Task: estimate the Hartree-Fock result for gold indium selenide (AuInSe$_2$) (C2).
Answer: calculated band gap 7.16 eV

Task: estimate the r2SCAN+D3(BJ)-ATM result for LuMgNO (Pmc2$_1$) (same cell size and shape as MgLaNO).
Answer: static dielectric constant 10.9